First-principles data

* bare Ru(0001) vs. a-SiO2 (4.1 OH/nm²), initial uptake of tricarbonyl(1,3-cyclohexadiene)ruthenium after the inhibitor trimethoxy(propyl)silane (100 Pa; a full layer wherever it stays), partial pressure of the precursor: 10 Pa: transition-state theory on r²SCAN+rVV10 (no better than guessing on published processes) (remark: this method missed its lab check on sticking probabilities; first steps on ideal surfaces, not a film's selectivity; one patch of a glass that a learned potential made; the limits are for a further step that takes 1 s or no time; the slab has a lower form; this approach missed its lab check on selectivity; uptake on Ru(0001) is rough; uptake on SiO2 may be too low) lower limit of log10 of the uptake-rate ratio Ru(0001)/SiO2 at 150 °C -10.0, lower limit of log10 of the uptake-rate ratio Ru(0001)/SiO2 at 250 °C -8.2, lower limit of log10 of the uptake-rate ratio Ru(0001)/SiO2 at 350 °C -6.9, upper limit of the log10 uptake-rate ratio Ru(0001)/SiO2 at 150 °C -2.2, upper limit of the log10 uptake-rate ratio Ru(0001)/SiO2 at 250 °C 0.5, upper limit of the log10 uptake-rate ratio Ru(0001)/SiO2 at 350 °C 0.2